Calculated properties

[r²SCAN] InIrZnZr in F-43m, ε = +2% along [110], all other strain components zero: lowest q = 0 optical phonon frequency ν_opt (minus sign if imaginary) = 85.51 cm⁻¹